First-principles data

Crystal & Space group & System & Method & Remark & Result \\
\hline
surface reaction MoF₂* + H* ⟶ MoF* + HF* on the Mo(111) slab & - & - & optB88-vdW//rev-vdW-DF2 & this method puts whole depositions too far uphill & reaction energy for separately adsorbed reactants and products 1.70 eV \\
alpha-alumina & - & aluminum self-interstitial, charge -2, spin 1/2, about C3 symmetry, nucleus: O with 4 Al at 1.83 to 2.00 Å, 2.75 Å from the atom with the most spin, mean of 3 alike & DD-PBE0 on HSE06 geometries & the state is in doubt & isotropic ¹⁷O hyperfine constant A_iso -2.23 MHz; ¹⁷O anisotropic HFCC A_aniso (A∥ = A_iso + 2A_aniso) -0.54 MHz; ¹⁷O quadrupolar coupling constant C_Q 3.33 MHz; net spin within the atom's Voronoi cell 0.003 electrons \\
reaction Rh(acac)(cod)* → Rh(acac)* + cod* on Rh(111) precovered with 10.2 Si per nm² & - & 1.57 nm² cell, acac: acetylacetonate, cod: 1,5-cyclooctadiene & optB88-vdW//rev-vdW-DF2 & the same calculation in rev-vdW-DF2 missed its lab check on clean surfaces' barriers; the barrier may be far too high, as the path may not begin at the reactant's lowest pose; the surface itself rearranges; only an estimate, as no saddle converged & E_TS relative to the gas-phase reactant -2.19 eV \\
wurtzite Zn0.67Mg0.33O with Se on 2.08% of the anion sites & - & stress-free, one quasi-random Zn32Mg16O47Se cell & DFT (PBEsol) & not checked against measurements & static relative permittivity ε_r normal to c at constant strain 8.18; static dielectric constant along c at fixed strain 9.31 \\
amorphous indium-gallium oxide (1:1 In:Ga) & - & O atom (bonded to 1 In and 2 Ga; to 2 In and 2 Ga without the defect; 3.88 Å from the defect) at interstitial H (charge -1; as a hydroxyl; nearest metals In at 2.4 Å, In at 2.5 Å, Ga at 2.8 Å, In at 2.9 Å and In at 3.0 Å) & HSE06 on r²SCAN geometries & such values missed their lab check; a learned potential made the glass; it may ionize in a larger cell; metals trap two of the electrons, and in HSE06 such forms are almost never as stable as charge +1; includes a lasting rearrangement of the glass & ¹⁷O quadrupole coupling C_Q (eQV_zz/h) 4.46 MHz \\
bare ruthenium(0001) & - & HfCl4 adsorbed on a full inhibitor layer of 1,2,4-triazole (bound by triazole → C2H3N3*; 3.8 per nm²), less one molecule per cell,, supercell area 1.57 nm², p_gas = 10 Pa & transition-state theory on rev-vdW-DF2//r²SCAN+rVV10 & not checked against measurements; with estimated vibrations & log₁₀ of the equilibrium fractional surface coverage of the undissociated molecule at 250 °C, reactions excluded 0.0 \\
indium arsenide (InAs) & F4̄3m & As substituting for In at the (110) antiphase boundary, after shear displacement parallel to the boundary plane, starting from the ideal structure, defect charge q = 0 & PBEsol on r²SCAN geometries & not checked against measurements & ΔE_seg (site adjacent to the fault plane, nearest position, negative = segregation favored) -0.361 eV \\
the reaction CH3CCH2* → CH2CCH2* + H* on Co(0001) & - & - & optB88-vdW//rev-vdW-DF2 & not checked against measurements; the program warned about an electronic state & reaction energy for separately adsorbed reactants and products 0.09 eV \\